Simulation summary

Task: estimate the DFT (PBEsol) result for the (100) facet of NaZnP (P4/nmm, No. 129) (10.0 Å slab).
Answer: ionization potential (IP) 3.81 eV